DFT results

LDA gives Zr-substituted perovskite BaTiO3 (3 Zr on Ti sites per 8 formula units) (single SQS realization, lattice and atoms fully relaxed at zero pressure, Cm, axes a_pc ≤ b_pc ≤ c_pc) (remark: not checked against measurements; includes local shifts around the defects) a mean polar off-centring of titanium along the a axis of 0.048 Å, an average polar shift of Ti in the b direction of 0.118 Å and an average polar displacement of Ti along c of 0.118 Å.